Simulation summary

Compound & Symmetry & Case & Method & Mean atomic volume [Å^3/atom] \\
\hline
Na$_2$I$_3$ & R$\bar{3}$c, no. 167 & under 8 GPa pressure & PBE & 28.1 \\